{"formula": "Cu2La2O5", "sg": "Pbam", "case": "Mo-on-La substitution, 1 in 8", "xc": "r2SCAN", "remark": "doubtful: the result may have an error that comes from the set-up or the analysis", "average of the 10 shortest interatomic distances from the doping site [Å]": 2.606}
{"formula": "TlSe-type In0.5Ga0.5Te", "case": "Hf-on-In substitution, 1 in 8", "xc": "r2SCAN", "remark": "doubtful: the cell's symmetry or starting geometry may have kept it from a lower structure", "average of the 10 shortest interatomic distances from the doping site [Å]": 3.311, "change in average atomic volume [%]": -4.936}
{"formula": "phi-AgIn2", "sg": "I4/mcm", "case": "Y substituting for Ag, 12.5% Y", "xc": "r2SCAN", "average of the 10 shortest interatomic distances from the doping site [Å]": 3.183, "change in average atomic volume [%]": 3.405}
{"formula": "Si3Ti2", "sg": "Fmmm", "case": "Sb-on-Si substitution (site 1 of 2), 1 in 18", "xc": "r2SCAN", "average of the 10 shortest interatomic distances from the doping site [Å]": 2.975, "change in average atomic volume [%]": 2.069}
{"formula": "tetragonal diplatinum silicide", "case": "Rh-on-Pt substitution, 1 in 16", "xc": "r2SCAN", "average of the 10 shortest interatomic distances from the doping site [Å]": 2.677, "change in average atomic volume [%]": -0.855}
{"formula": "AlIn5", "sg": "Fmmm", "case": "Ge-on-Al substitution, 1 in 4", "xc": "r2SCAN", "remark": "doubtful: the cells may differ in a second way, such as a distortion that only some of them made, so their differences needn't come from the stated change", "average of the 10 shortest interatomic distances from the doping site [Å]": 3.055, "change in average atomic volume [%]": 0.501}
{"formula": "C40 CrSi2", "sg": "P6222", "case": "S substituting for Cr, 1 in 9", "xc": "r2SCAN", "remark": "doubtful: the cells may differ in a second way, such as a distortion that only some of them made, so their differences needn't come from the stated change", "average of the 10 shortest interatomic distances from the doping site [Å]": 2.596}
{"formula": "AlGa4Ir", "sg": "I4/mcm", "case": "Ag-on-Ir substitution, 25% Ag", "xc": "r2SCAN", "average of the 10 shortest interatomic distances from the doping site [Å]": 2.711, "change in average atomic volume [%]": 1.474}
{"formula": "Ba3SiO5", "sg": "I4/mcm", "case": "Bi substituting for Ba (10-fold site), 1 in 12", "xc": "r2SCAN", "average of the 10 shortest interatomic distances from the doping site [Å]": 3.023, "change in average atomic volume [%]": 4.254}
{"formula": "AlPt3", "sg": "P4/mbm", "case": "Pb-on-Al substitution, 1 in 8", "xc": "PBEsol", "remark": "doubtful: the cells may differ in a second way, such as a distortion that only some of them made, so their differences needn't come from the stated change", "average of the 10 shortest interatomic distances from the doping site [Å]": 2.828}